{"compound": "Ruddlesden–Popper Sr3Ir2O7", "space_group": "Ccce", "system": "uniaxial strain ∥ [100]: -1%", "method": "r2SCAN", "distance from oxygen to the furthest atom in its first coordination sphere [Å]": 2.039, "average strain perpendicular to the loading direction [%]": 0.375}
{"compound": "SiTeO4", "space_group": "Cmmm", "system": "P = 15 GPa", "method": "PBE", "distance from oxygen to the furthest atom in its first coordination sphere [Å]": 1.844, "volumetric strain [%]": -6.660}
{"compound": "TiV2NbO8", "space_group": "C2/m", "system": "(010) in-plane biaxial strain of +0.8%", "method": "PBE", "distance from oxygen to the furthest atom in its first coordination sphere [Å]": 2.035, "strain perpendicular to the (010) plane [%]": -0.476}
{"compound": "MgCdSn2O6", "space_group": "Pmn21", "system": "-1.5% biaxial strain in the (001) plane", "method": "PBEsol", "distance from oxygen to the furthest atom in its first coordination sphere [Å]": 2.497, "strain perpendicular to the (001) plane [%]": 1.347}
{"compound": "Sr2Ti2O3Se3", "space_group": "Cmmm", "system": "P = 4.5 GPa", "method": "PBE", "distance from oxygen to the furthest atom in its first coordination sphere [Å]": 1.935, "volumetric strain [%]": -4.501}
{"compound": "ordered MgGa0.5Al1.5O4", "space_group": "Cm", "system": "uniaxial strain ∥ [010]: -2.4%", "method": "PBEsol", "distance from oxygen to the furthest atom in its first coordination sphere [Å]": 2.107, "average strain perpendicular to the loading direction [%]": 0.908}
{"compound": "brookite (TiO2)", "system": "(001) in-plane biaxial strain of +1.2%", "method": "PBEsol", "distance from oxygen to the furthest atom in its first coordination sphere [Å]": 2.052, "strain perpendicular to the (001) plane [%]": -1.241}
{"compound": "ordered Ge0.5Si0.5O2", "space_group": "Cmmm", "system": "(001) in-plane biaxial strain of -2%", "method": "PBEsol", "distance from oxygen to the furthest atom in its first coordination sphere [Å]": 1.881, "strain perpendicular to the (001) plane [%]": 1.272}
{"compound": "MgZn3O4", "space_group": "Amm2", "system": "-1.6% uniaxial strain along [010]", "method": "r2SCAN", "distance from oxygen to the furthest atom in its first coordination sphere [Å]": 1.983, "average strain perpendicular to the loading direction [%]": 0.591}
{"compound": "LiCuVO4", "space_group": "Imma", "system": "(010) in-plane biaxial strain of -1.5%", "method": "PBEsol", "distance from oxygen to the furthest atom in its first coordination sphere [Å]": 2.116}
{"compound": "SrHfO3", "space_group": "Imma", "method": "PBE", "distance from oxygen to the furthest atom in its first coordination sphere [Å]": 2.102}
{"compound": "BaTi2O5", "space_group": "C2/m", "system": "(001) in-plane biaxial strain of +3%", "method": "PBE", "distance from oxygen to the furthest atom in its first coordination sphere [Å]": 2.178, "strain perpendicular to the (001) plane [%]": -3.709}